formula & space group & case & method & remark & formation energy from the elements [eV atom⁻¹] \\
\hline
BaPbSn2F8 & C2/m, no. 12 & 2D form, number of layers: 1 & rev-vdW-DF2 & - & -2.74 \\
Mg5ZnO6 & Cmmm, no. 65 & - & PBEsol+D3(BJ) & doubtful: it includes the strain energy of another functional's geometry & -2.65 \\
In3Al3As2Sb4 & Cm, no. 8 & - & GGA-PBEsol & doubtful: it includes the strain energy of another functional's geometry & -0.11 \\
In4Te2SeS & Cm, no. 8 & 2D form, number of layers: 1 & PET-MAD-S 1.6+D3(BJ) (machine-learned potential) & - & -0.49 \\